Calculations on ordered In0.25Ga0.75P0.25Sb0.5As0.25 (space group No. 25) (-1% uniaxial strain along [001]) with r2SCAN+D3(BJ)-ATM yield a calculated smallest direct gap of 0.246 eV.

With rev-vdW-DF2, we obtain for B3N2P (space group No. 155) a bulk modulus of 58 GPa.

Calculations on LaY3GePTe2 (space group Pm) with r2SCAN yield a density of 5.652 g/cm³, a mean distance to the nearest neighbour of 2.946 Å, a lattice constant a of 7.372 Å, a lattice constant b of 4.252 Å, a lattice constant c of 7.578 Å and a β of the conventional cell of 109.0 °.

With LDA, we obtain for ordered VS1.5Se0.5 (space group No. 6) a net magnetic moment of 0.22 μB/atom.

Calculations on KNaHOCl (space group No. 6) with r2SCAN (remark: doubtful) yield a hole mass (harmonic mean over directions) of 3.572 m_e.

Calculations on Mg2Zn2SeTe3 (space group P-4m2) (+2.25% shear strain between [100] and [001]) with r2SCAN+SOC yield an energy relative to the unstrained cell of 1.044 meV/atom and a shear stress of 0.505 GPa.

Calculations on VCrPt4 (space group No. 47) with PBEsol yield a volume of 14.0 Å³/atom.

Calculations on Mg2Pd3Sn (space group P-3m1) with HSE06 yield a formation energy of -0.86 eV/atom.

Calculations on MoN2 (space group P63/mmc) (-2.4% uniaxial strain along [11-20]) with DD-RSH-CAM yield a calculated band gap of 1.38 eV.

Calculations on MgLaMn2Al (space group No. 119) with r2SCAN (remark: doubtful: it relaxed to a cell whose proportions differ from the given one's by over 8%) yield a formation energy of -0.02 eV/atom.

With PBEsol, we obtain for Co3Ge (space group No. 221) a density of states within about 0.4 eV of the Fermi level of 1.589 states/eV per atom, a spin polarisation near the Fermi level of -36.62 %, a highest zone-centre vibration of the computed cell of 310.8 cm⁻¹ and a largest spin moment on one atom of 0.526 μB.

With PBEsol+D3(BJ), we obtain for CuGaSiO4 (space group No. 74) (remark: doubtful: it includes the strain energy of another functional's geometry) a formation energy of -1.80 eV/atom.